4H-carborundum
functional: DFT-PBE
remark: doubtful: it includes the strain energy of another functional's geometry
energy relative to the P3m1 structure: -0.07 meV/atom